{"formula": "melt-quenched amorphous InGaZnO4 (quench rate 3 K/ps)", "case": "O atom (of a hydroxyl; neighbours Ga at 1.94 Å (which has 6 O), Ga at 2.07 Å (5 O), Zn at 2.50 Å (5 O); H at 0.972 Å; 0.97 Å from the defect) at interstitial H (charge -1; as a hydroxyl; nearest metals Ga at 2.4 Å, Ga at 2.5 Å, Zn at 2.5 Å, Ga at 2.6 Å and In at 2.7 Å)", "xc": "DFT (r2SCAN)", "remark": "such values missed their lab check; a learned potential made the glass; metals trap two of the electrons, and in HSE06 such forms are almost never as stable as charge +1; includes a lasting rearrangement of the glass", "quadrupole coupling C_Q of ¹⁷O [MHz]": -6.27, "field-gradient asymmetry η": 0.59}
{"formula": "Al(CH3)ClF on Al-terminated Al3Ti(110)", "xc": "rev-vdW-DF2", "shortest bond from adsorbate Al to surface Ti [Å]": 2.83, "shortest bond from adsorbate Al to surface Al [Å]": 2.86, "shortest bond from adsorbate Cl to surface Al [Å]": 2.36, "shortest bond from adsorbate F to surface Al [Å]": 1.87, "Al-C bond length within the adsorbate [Å]": 1.97, "C-H bond length within the adsorbate [Å]": 1.10}
{"formula": "3C-silicon carbide", "case": "H_C, q = +3, defect density 1×10²⁰ cm⁻³, without phonon-carrier scattering", "xc": "HSE06 (partly with r2SCAN force constants) + T-matrix and Boltzmann transport", "remark": "the same calculation in r2SCAN missed its lab check on dopants that give free carriers; the defect's scattering is probably a little low; from a small supercell, whose images affect the defect strongly; rough, as an atom is too loosely held to be harmonic", "mean phonon-defect scattering rate from the force-constant change alone (2 THz) [ns⁻¹]": 2.4, "mean phonon-defect scattering rate from the force-constant change alone (3 THz) [ns⁻¹]": 140, "mean phonon-defect scattering rate from the force-constant change alone (4 THz) [ns⁻¹]": 79, "mean phonon-defect scattering rate from the force-constant change alone (6 THz) [ns⁻¹]": 24, "mean phonon-defect scattering rate from the force-constant change alone (8 THz) [ns⁻¹]": 140, "mean phonon-defect scattering rate from the force-constant change alone (12 THz) [ns⁻¹]": 94}
{"formula": "a-Si2N2O with mixed termination (1.7 NH2 + 3.4 OH + 3.4 NH per nm²)", "case": "reaction BuSH → SBu* + H* (by S-H scission, opening one of the surface's Si-N bonds; BuSH = butanethiol), in-plane cell area 1.18 nm²", "xc": "r2SCAN+rVV10", "remark": "one patch of a glass that a learned potential made; the slab has a lower form", "H-N distance at the transition state (a bond that the reaction forms) [Å]": 1.15, "S-Si distance at the transition state (a bond that the reaction forms) [Å]": 3.08, "S-H distance at the transition state (a bond that the reaction breaks) [Å]": 1.86, "N-Si distance at the transition state (a bond that the reaction breaks) [Å]": 1.85, "lower bound on the transition state's imaginary frequency [cm-1]": 192}
{"formula": "silicon carbodiimide nitride", "sg": "Aea2", "case": "B_i", "xc": "hybrid DFT (HSE06)", "remark": "a lower state may be missing; the carriers may be the host's own; a charge may not be stable; the host's gap may be too narrow; this method missed its lab check", "transition level above valence band (-2/-3) [eV]": 5.04, "transition level below conduction band (-2/-3) [eV]": 0.77}
{"formula": "MeOH adsorbed on Si(100)-(2×1), with one NH2 and one H on each dimer, and every NH2 on the same side of the row", "case": "coverage 0.85 per nm², intact", "xc": "rev-vdW-DF2//r2SCAN+rVV10", "remark": "not checked against measurements", "adsorption energy (negative if bound) [eV]": -0.59}
{"formula": "the reaction Si2H6* → 2 SiH3* on Si-terminated TiSi(210) (axes b < c < a)", "xc": "r2SCAN+rVV10//rev-vdW-DF2", "remark": "the same calculation in rev-vdW-DF2 missed its lab check", "energy of the transition state relative to the gas-phase reactant [eV]": -1.40}
{"formula": "Au", "sg": "Fm-3m", "case": "F on Au's site", "xc": "r2SCAN + defect scattering theory", "residual resistivity in the dilute limit [μΩ cm per at.%]": 4.41}
{"formula": "gaseous VMe3⁺", "case": "quartet, rearranged, cation of: trimethylvanadium", "xc": "ωB97X-D3(BJ)", "Hirshfeld charge on the V atom [e]": 0.64, "Hirshfeld spin population on the V atom": 2.88}
{"formula": "gas-phase dissociative electron attachment e⁻ + Hf(NMe2)(OH)2 → Hf(NMe2)(OH)⁻ + OH", "xc": "ωB97M-V//ωB97X-D3(BJ)", "remark": "not checked against measurements", "thermochemical threshold energy at 0 K [eV]": 5.36}
{"formula": "alpha-quartz SiO2", "sg": "P3221", "case": "F on O's site next to P on Si's site, charge +1, spin 1/2, about C1 symmetry, nucleus: O with 1 P at 1.53 Å and 1 Si at 1.68 Å, 1.53 Å from the atom with the most spin", "xc": "PBEsol on HSE06 geometries", "remark": "this charge is never the stable one", "isotropic ¹⁷O hyperfine coupling a [MHz]": -59.7, "axial ¹⁷O hyperfine coupling b (A∥ = a + 2b) [MHz]": -18.3, "quadrupole coupling eQVzz/h of ¹⁷O [MHz]": -6.76, "net spin on the atom (in its Voronoi cell) [electrons]": 0.106}
{"formula": "H-covered Ge(110)", "case": "reaction SiCl2(g) + H* → SiHCl2* (insertion in a surface bond) at a surface Ge atom, 1.36 nm² cell", "xc": "r2SCAN+rVV10", "remark": "not checked against measurements", "activation barrier (from the adsorbed state) [eV]": 0.66, "transition-state energy (relative to the separated reactants) [eV]": 0.02, "reverse barrier [eV]": 2.12}
{"formula": "surface-hydroxylated m-HfO2(-111) (2.3 OH_t and 2.3 OH_br per nm²)", "case": "C atom (in C9H17HfN2O3; bonded to 2 H, N and O) of the adsorbed product of the step O-Hf(C5H5)(NMe2)2* + O3 → O-Hf(C5H5)(NMe2)(NMeCH2-OOOH)* (earlier: HfCp(NMe2)3 binds at O-H and loses NMe2 as HNMe2), adsorbed at an areal density of 0.76/nm²", "xc": "HSE06 ΔSCF on r2SCAN+rVV10 geometries", "remark": "its lab check passed, but had no case like this; the product may have lower forms", "core-level C 1s binding energy (from the vacuum level of the adsorbate-free surface, calibrated to one measured line) [eV]": 292.20}
{"formula": "[Mn(NO3)(OH)(H2O)4] in aqueous solution", "case": "octahedral, sextet, ligand bound by 1 O; ligand, in any protonation state: nitrate", "xc": "ωB97M-V/SMD//B3LYP-D4 with no outer waters", "intrinsic atomic orbital charge on Mn [e]": 1.43, "intrinsic atomic orbital charge on the NO3 ligand [e]": -0.86, "intrinsic atomic orbital charge on the hydroxide ligand [e]": -0.80, "mean intrinsic atomic orbital charge per water ligand [e]": 0.06, "intrinsic atomic orbital charge on the most positive H [e]": 0.431, "spin population on Mn": 4.79}
{"formula": "the gas-phase reaction Ba(NMe2)2 → BaH(NMe2) + MeN=CH2", "xc": "ωB97M-V//PBE0-D3(BJ)", "remark": "not checked against measurements; the saddle lies below the separated products", "activation enthalpy at 298 K (one step) [kJ/mol]": 100.6, "Gibbs energy of activation at 298 K and 1 bar (one step) [kJ/mol]": 99, "Gibbs energy of activation at 500 K and 1 bar (one step) [kJ/mol]": 97, "Gibbs energy of activation at 700 K and 1 bar (one step) [kJ/mol]": 94}
{"formula": "fluorite-type AuGa2", "case": "r²SCAN geometry", "xc": "DFT-PBEsol", "ballistic conductance per area (across the (001) plane) [×10¹⁵ S/m²]": 0.707, "ballistic conductance per area (across the (110) plane) [×10¹⁵ S/m²]": 0.728, "ballistic conductance per area (across the (111) plane) [×10¹⁵ S/m²]": 0.753}
{"formula": "a free-standing (001) film of 6 cation layers cut from polar orthorhombic (Pca21) ZrO2", "case": "polar axis c, 1×2 cell, with 3 × (OH⁻ added on the positive face and H⁺ added on the negative face) per 53 Å² cell", "xc": "r2SCAN+rVV10", "remark": "the same calculation in HSE06 missed its lab check; sensitive to the arrangement of H; the k-mesh can miss a band edge", "ionisation energy (from the bulk band edge, polarization's positive face) [eV]": 7.24, "ionisation energy (from the bulk band edge, polarization's negative face) [eV]": 6.73}
{"formula": "amorphous In-Zn oxide (In:Zn = 1:1)", "case": "In atom (bonded to 5 O at 2.00 to 2.30 Å), defect-free, quenched sample 1", "xc": "LAK on r2SCAN geometries", "remark": "such values missed their lab check, which had only other elements; a learned potential made the glass", "quadrupole coupling C_Q of ¹¹⁵In [MHz]": -290}
{"formula": "unsupported 6-cation-layer Hf0.5Zr0.5O2 (001) slab cleaved from the antipolar Pbca phase", "case": "orientation given for a 10.0 Å × 5.2 Å × 5.1 Å cell, alternating hafnium and zirconium planes, biaxial strain ε = -1.5%, bare surfaces", "xc": "PBEsol on r2SCAN+rVV10 geometries", "remark": "not checked against measurements", "surface energy (mean of both faces, relative to the equally strained crystal) [J/m2]": 1.7, "energy relative to the bulk monoclinic (P21/c) phase without strain [meV per cation]": 512.1, "energy of the equally strained crystal that it was cut from relative to the bulk monoclinic (P21/c) phase without strain [meV per cation]": 60.8, "magnitude of the difference between its faces' vacuum levels [eV]": 0.00}
{"formula": "the reaction MoO2Cl2* → MoOCl2* + O* on Mo(110) precovered with 10.7 H per nm²", "case": "1.12 nm² cell", "xc": "optB88-vdW//rev-vdW-DF2", "remark": "the same calculation in rev-vdW-DF2 missed its lab check on clean surfaces' barriers; the layer rearranges into a higher form than its reference, and a lower one may exist", "energy of the transition state relative to the gas-phase reactant [eV]": -3.68, "energy of the transition state less that on the clean surface, both relative to the gas [eV]": 1.03}
{"formula": "amorphous In-Ga-Zn-O (In:Ga:Zn = 4:2:3)", "case": "Zn atom (bonded to 5 O; 2.29 Å from the defect) at an O vacancy holding one H (charge -1; as H on metal; the missing O was bonded to 2 In and 2 Zn; nearest metals In at 2.1 Å, Zn at 2.2 Å, Zn at 2.3 Å, In at 2.4 Å and In at 2.8 Å)", "xc": "DFT (r2SCAN)", "remark": "such values missed their lab check; a learned potential made the glass; it may ionize in a larger cell; metals trap two of the electrons, and in HSE06 such forms are almost never as stable as charge +1", "quadrupole coupling C_Q of ⁶⁷Zn [MHz]": 20.9, "field-gradient asymmetry η": 0.33}
{"formula": "gaseous SnHI3", "case": "name: hydridotriiodotin", "xc": "PBE0-D3(BJ)//ωB97X-D3(BJ)", "remark": "not checked against measurements; probably a little low, as the bonds to iodine come out too short", "vertical electron affinity [eV]": 1.19, "anion vertical detachment energy [eV]": 2.92}
{"formula": "model native oxide of W: a-WO3, 4.1 OH nm⁻²", "case": "reaction O-[C3H9Si]* + HfCl4 → O-HfCl3* + [C3H9Si]Cl at a full inhibitor layer of (dimethylamino)trimethylsilane (bound by SiMe3(NMe2) + H* → SiC3H9* + C2H7N; 2.7 per nm²), in-plane cell area 1.46 nm²", "xc": "r2SCAN+rVV10", "remark": "not checked against measurements; from a constrained structure, not a true saddle; one patch of a glass that a learned potential made", "transition-state energy (relative to the separated reactants) [eV]": 1.62, "activation barrier (from the adsorbed state) [eV]": 2.03}
{"formula": "*Ta(CH3)Cl → *TaCl + *CH3 on the Al-terminated (110) facet of Al3Ta", "xc": "r2SCAN+rVV10//rev-vdW-DF2", "remark": "the same calculation in rev-vdW-DF2 missed its lab check; the saddle has no imaginary mode on a rigid slab", "activation barrier from the adsorbed reactant [eV]": 0.81}
{"formula": "bare TiN(100)", "case": "WF6 adsorbed, 1.16 nm² cell", "xc": "rev-vdW-DF2//r2SCAN+rVV10", "remark": "not checked against measurements", "molecular adsorption energy (negative if bound) [eV]": -2.94}
{"formula": "pristine ruthenium (0001) substrate", "case": "C atom (bonded to H, N and C, and to Ru of the surface; one of 2 alike) of intact adsorbed imidazole, adsorbed at an areal density of 0.99/nm²", "xc": "RPBE ΔSCF on r2SCAN+rVV10 geometries", "remark": "not checked against measurements", "core-level C 1s binding-energy shift (relative to C bonded to H, C and N in gaseous imidazole, 1.37 and 1.37 Å from its heavy neighbours, after adding the adsorbate-free surface's work function) [eV]": -0.97}
{"formula": "gas-phase reaction Si(CH3)2(N(CH3)2)2 + Si(NH2)(OSiH3)3 → Si(CH3)2(N(CH3)2)(NHSi(OSiH3)3) + HN(CH3)2", "case": "second reactant: a molecular model of an amino group on oxide; surface modeled: silicon oxynitride", "xc": "ωB97X-D3(BJ)", "Si-N distance (reacting bond in the first reactant) [Å]": 1.73, "Si-N Mayer bond order (reacting bond in the first reactant)": 1.09, "Hirshfeld charge on the Si in the first reactant [e]": 0.43, "H-N distance (reacting bond in the second reactant) [Å]": 1.01, "H-N Mayer bond order (reacting bond in the second reactant)": 0.93}
{"formula": "gas-phase abstraction MoH2Cp2 + O → MoHCp2 + OH", "xc": "transition-state theory with Eckart tunneling on r2SCAN-D4//ωB97X-D3(BJ)", "remark": "not checked against measurements; in ωB97M-V at 300 °C it's limited by collisions, so only an upper bound; overstated, as the saddle lies below the reactants; the pair may be trapped as a complex", "log10 of the rate constant in cm³ molecule⁻¹ s⁻¹ (100 °C, high-pressure limit)": -9.2, "log10 of the rate constant in cm³ molecule⁻¹ s⁻¹ (200 °C, high-pressure limit)": -9.2, "log10 of the rate constant in cm³ molecule⁻¹ s⁻¹ (300 °C, high-pressure limit)": -9.2, "log10 of the rate constant in cm³ molecule⁻¹ s⁻¹ (400 °C, high-pressure limit)": -9.1}
{"formula": "thermal ALD growth of MoSi2 on the silicon-terminated (112) face of tetragonal MoSi2 by alternating exposures to Mo((CH3)3CN)2(N(CH3)2)2 (first) and SiH4 (second)", "case": "doses: 10 Pa for 2 s then 100 Pa for 10 s, with 5 s purges", "xc": "a mean-field microkinetic model on RPBE//rev-vdW-DF2 (worse than guessing on published processes)", "remark": "this model missed its lab check; growth from the precursor alone may be false; the model has no sink for the precursor's carbon, so any that stays limits growth; saturation is unsure, as dense layers rebuild the surface; no growth of MoSi2; that may be false, as this functional puts deposition too far uphill", "net Mo growth per cycle (400 °C) [atoms/nm²]": 0.00, "net Si growth per cycle (400 °C) [atoms/nm²]": 0.00}
{"formula": "α-silicon nitride", "case": "Re_Si, at the 6c position, 4 × N at ⟨d⟩ = 1.74 Å", "xc": "DFT (r2SCAN)", "remark": "this charge state isn't settled", "distance from the Re atom to its nearest neighbour, N (charge -3) [Å]": 2.06, "displacement of the Re atom from the lattice site (charge -3) [Å]": 0.49, "distance from the Re atom to its nearest neighbour, N (charge -4) [Å]": 2.05, "displacement of the Re atom from the lattice site (charge -4) [Å]": 0.64}
{"formula": "Ca-Ti co-doped wurtzite AlN with 25% Ca and 25% Ti on the cation sites", "case": "stress-free, Al24Ca12Ti12N48 SQS supercell, one configuration", "xc": "r2SCAN+rVV10", "static permittivity perpendicular to c (at fixed strain)": 10.98, "static permittivity along c (at fixed strain)": 13.40}
{"formula": "a-Si:H with 10 at.% H (H12Si108 model)", "case": "reaction Si-H + H2O → Si-OH + H2 of one molecule with one Si-H bond, at one 1.5 Å bond picked for a low transition state, with the attacked Si bonded to H at 1.50, Si at 2.30, Si at 2.32 and Si at 2.32 Å, and the leaving H to 1 Si, before the molecule comes", "xc": "r2SCAN+rVV10", "remark": "a learned potential made the glass", "Bader charge of the attacked Si [e]": 0.93, "Bader charge of the leaving H [e]": -0.64}